Calculated properties

PBEsol gives ordered Mg0.2Zn0.8Rh (space group P4/mmm) a V/N of 13 Å^3/atom.